First-principles data

Sr2RhPt3Si4 (P-4m2), neutral Pt vacancy (4-fold site), 30-atom cell; DFT-PBEsol; N(E) within ~0.4 eV of E<sub>F</sub> 0.479 states/eV per atom
cubic IrMo<sub>3</sub> (Pm-3n); DFT-r2SCAN; N(E) within ~0.4 eV of E<sub>F</sub> 1.067 states/eV per atom
Zr3CoSi2 (Pnma); DFT-HSE06; N(E) within ~0.4 eV of E<sub>F</sub> 0.469 states/eV per atom
4Ha-Se<sub>2</sub>Ta, substitutional Pt on the Ta site (site 3 of 3), 6.25% Pt-doped; r²SCAN+D3(BJ) (remark: doubtful: the cells may differ in a second way, such as a distortion that only some of them made, so their differences needn't come from the stated change); N(E) within ~0.4 eV of E<sub>F</sub> 0.496 states/eV per atom
tetragonal Mo<sub>14</sub>NbW (P4/mmm), neutral Nb on the Mo site (site 2 of 5), 32-atom supercell; MS1; N(E) within ~0.4 eV of E<sub>F</sub> 0.524 states/eV per atom
CrVO4-type O<sub>4</sub>PV, substitutional Si on the P site, 1 of 6 replaced; DFT-PBEsol (remark: not the ground state); N(E) within ~0.4 eV of E<sub>F</sub> 0.435 states/eV per atom; spin polarization around the Fermi energy 99.85 %; net spin magnetic moment per cell 11 μ_B; max. atomic spin moment m<sub>s</sub> 1.546 μ_B
tetragonal Fe<sub>2</sub>Ni<sub>3</sub>Pt<sub>3</sub> (I4<sub>1</sub>22); DFT-r2SCAN; N(E) within ~0.4 eV of E<sub>F</sub> 0.634 states/eV per atom; spin polarization around the Fermi energy -57.55 %; max. atomic spin moment m<sub>s</sub> 3.426 μ_B
monoclinic Nb<sub>11</sub>PdSe<sub>16</sub> (Pm); optPBE-vdW; N(E) within ~0.4 eV of E<sub>F</sub> 0.434 states/eV per atom
triclinic Nb<sub>2</sub>S<sub>5</sub>Se<sub>3</sub>W<sub>2</sub> (P1); rVV10; N(E) within ~0.4 eV of E<sub>F</sub> 0.411 states/eV per atom
orthorhombic HfN<sub>2</sub>TiZr<sub>2</sub> (Amm2), substitutional S on the N site (next to 2 Hf, 2 Ti and 2 Zr), 1 of 8 replaced; DFT-r2SCAN; N(E) within ~0.4 eV of E<sub>F</sub> 0.449 states/eV per atom
orthorhombic AuV<sub>2</sub> (Fmmm); vdW-DF-cx; N(E) within ~0.4 eV of E<sub>F</sub> 0.900 states/eV per atom
tetragonal Ca<sub>3</sub>In<sub>12</sub>Sn (P4/mmm), substitutional Mg on the In site (site 3 of 5), 1 of 24 replaced; DFT-HSE06; N(E) within ~0.4 eV of E<sub>F</sub> 0.419 states/eV per atom
trigonal Mo<sub>3</sub>N<sub>6</sub>W<sub>2</sub>Zr (P312); DFT-r2SCAN; N(E) within ~0.4 eV of E<sub>F</sub> 0.435 states/eV per atom
monoclinic AgF<sub>5</sub>Rh (C2/c), neutral F-site vacancy (site 2 of 3), 28-atom supercell; optPBE-vdW; N(E) within ~0.4 eV of E<sub>F</sub> 0.690 states/eV per atom; spin polarization around the Fermi energy -26.79 %; net spin magnetic moment per cell 2.841 μ_B; max. atomic spin moment m<sub>s</sub> 0.450 μ_B
delta′-NTi<sub>2</sub> (I4<sub>1</sub>/amd), substitutional F on the N site, 1 of 10 replaced; DFT-HSE06; N(E) within ~0.4 eV of E<sub>F</sub> 0.357 states/eV per atom
tetragonal Ba<sub>2</sub>CoNZn (P4/mmm), substitutional Fe on the Zn site, 1 of 6 replaced; DFT-PBEsol; N(E) within ~0.4 eV of E<sub>F</sub> 0.691 states/eV per atom; spin polarization around the Fermi energy -13.81 %; max. atomic spin moment m<sub>s</sub> 2.574 μ_B
monoclinic C<sub>6</sub>Ti<sub>2</sub>V<sub>3</sub>Zr (C2/m); r²SCAN+rVV10; N(E) within ~0.4 eV of E<sub>F</sub> 0.396 states/eV per atom
GaGe2Sb (I-42d); DFT (LDA); N(E) within ~0.4 eV of E<sub>F</sub> 0.078 states/eV per atom
Cr4SbSe8 (R-3m), Cl substituting for Se (3-fold site), 1 in 16; DFT (LDA); N(E) within ~0.4 eV of E<sub>F</sub> 0.368 states/eV per atom; spin polarization around the Fermi energy 90.66 %; net spin magnetic moment per cell 23.06 μ_B; max. atomic spin moment m<sub>s</sub> 3.428 μ_B
tetragonal CuMnPt<sub>12</sub>Ta<sub>2</sub> (I4/mmm); DFT-r2SCAN; N(E) within ~0.4 eV of E<sub>F</sub> 0.588 states/eV per atom; spin polarization around the Fermi energy 4.68 %; max. atomic spin moment m<sub>s</sub> 4.184 μ_B; alloy formation enthalpy from the P4/mmm parent compounds TaMnPt<sub>6</sub> and TaCuPt<sub>6</sub> 2.684 meV/atom
rhombohedral AgCu<sub>2</sub>Sc<sub>4</sub>Zn (R-3m); DFT-HSE06; N(E) within ~0.4 eV of E<sub>F</sub> 0.569 states/eV per atom
CoCu (P3m1); DFT-r2SCAN; N(E) within ~0.4 eV of E<sub>F</sub> 0.554 states/eV per atom; spin polarization around the Fermi energy -51.55 %; max. atomic spin moment m<sub>s</sub> 1.860 μ_B
trigonal RuV<sub>2</sub> (P-3m1), neutral vanadium-site vacancy (next to 5 Ru and 9 V), 36-atom supercell; DFT-HSE06 (remark: doubtful: the average over energy may be far from the value at the Fermi level itself, and can even change the other way); N(E) within ~0.4 eV of E<sub>F</sub> 0.472 states/eV per atom
tetragonal CN<sub>7</sub>Zr<sub>8</sub> (P4/mmm); DFT (LDA); N(E) within ~0.4 eV of E<sub>F</sub> 0.303 states/eV per atom